[rev-vdW-DF2] tetragonal RuRh2Pt (space group I-4m2, tetragonal): formation energy = 0.0 eV per atom
[TASK] wolframite-type zinc tungsten oxide, -2.4% uniaxial strain along [001]: calculated band gap = 3.7 eV
[WC] V2MnFe (space group Fm-3m) (remark: doubtful): density of states within about 0.2 eV of the Fermi level = 1.026 states/eV per atom, mean Fermi velocity = 2.423 10⁵ m/s, spin polarisation near the Fermi level = 37.36 %, largest spin moment on one atom = 1.544 μB
[DFT-HSE06] Na3Ag3Sb2 (space group R-3m), +1% uniaxial strain along [0001]: mean transverse strain = -0.209 %